Calculated properties

With r2SCAN+rVV10, we obtain for KIn2GaBr4 (#10) a me* of 0.34 m_0.

With r2SCAN + spin-orbit coupling, we obtain for Ag2Al2Te3S (C2) a spin splitting of the valence band of 13 meV, a linear spin-splitting coefficient for holes of 0.36 eV Å, a spin splitting of the conduction band of 0.00 meV and a SOC-induced spin-splitting parameter α (conduction band) of 0.13 eV Å.

With DFT-r2SCAN, we obtain for MgIn2 (#12) an interband contribution to ε2 at 3 eV of 3.9 and an interband contribution to ε2 at 5 eV of 0.88.

With r2SCAN+U, we obtain for NiPdPt2O6 (#65) a bulk modulus divided by modulus of rigidity of 3.20, a compressional wave velocity of 5.63 km s⁻¹, a shear-wave speed cs of 2.64 km s⁻¹, a Debye velocity of 2.98 km s⁻¹, a ΘD of 397 K and a κ_min of 1.2 W/m-K.